Simulation summary

| crystal | case | functional | valence band maximum below the vacuum level [eV] |
|---|---|---|---|
| HfTiSnS6 | neutral Ti vacancy (VTi) in a sheet, 36 atoms/cell | HISS+SOC | 7.29 |